Simulation summary

r2SCAN gives CsLiSO4 (space group P21/c) a Li quadrupolar coupling constant CQ (absolute value) of 0.040 MHz, a frequency of the uppermost Li NQR line of 0.022 MHz, a S-site Vzz of 0.186 ×10²¹ V/m², an EFG asymmetry parameter η at the S site of 0.48, a S quadrupolar coupling constant CQ (absolute value) of 0.313 MHz and a frequency of the uppermost S NQR line of 0.162 MHz.